Simulation summary

Crystal  Space group  System  Method  Remark  Average DOS within approximately ±0.2 eV of the Fermi level [states/eV per atom]
MoNiB2 (001) surface  Pnma  8.9 Å thin film  r²SCAN  -  0.339
BaSr2Zn4 (100) surface  Immm  8.8 Å thin film  r²SCAN  -  0.816
MoRu6  C2/m  (001) surface, 11.9 Å film  r2SCAN+SOC  -  1.116
Sc2RuSn (110) surface  P4/mmm  6.8 Å thin film  PBEsol  doubtful  0.777
TaPt2Ni (100) surface  Pmmn  11.0 Å thin film  BLYP  -  0.499
ZrRuRhGa  F-43m  -  r²SCAN  -  0.087
ZrPt4Pd (010) surface  Cmcm  11.9 Å thin film  r2SCAN+SOC  -  0.727
BaPt2Sb2 (110) surface  C2/m  14.3 Å thin film  r²SCAN  -  0.449